compound & space group & system & theory & remark & energy of substitution [eV] \\
\hline
vanadium hafnium niobium carbide VHf₂NbC₄ & P-1, no. 2 & boron replacing carbon (next to 3 Hf, 1 Nb and 2 V), 1 of 16 replaced & DFT-r2SCAN & - & 0.57 \\
intermetallic HfAuIn & P-6m2, no. 187 & magnesium replacing indium, 1 of 12 replaced & PET-OMat-S (machine-learned potential) & - & -0.09 \\
barium iridium oxide Ba₂IrO₄ & I4/mmm, no. 139 & potassium replacing barium, 1 of 10 replaced & r2SCAN+SOC & doubtful: it includes the strain energy of another functional's geometry & 2.85 \\
tantalum niobium phosphide TaNbP₂ & Pc, no. 7 & antimony replacing phosphorus (next to 1 Nb and 5 Ta), 1 of 16 replaced & DFT-HSE06 & - & 2.92 \\
tetragonal AgInS₂ & - & molybdenum replacing silver, 1 of 8 replaced & DFT-r2SCAN & - & 2.63 \\
zirconium silicide Zr₂Si & I4/mcm, no. 140 & strontium replacing zirconium, 1 of 16 replaced & DFT-PBEsol & - & 3.17 \\
cadmium mercury zinc sulfide Cd₂HgZn₃S₆ & P3m1, no. 156 & arsenic replacing sulfur (next to 1 Hg and 3 Zn), 1 of 18 replaced & DFT-r2SCAN & - & 2.19 \\
ScPdGa4 & P21/m & Pb substituting for Ga (10-fold site), 1 in 16 & DFT-r2SCAN & - & 0.85 \\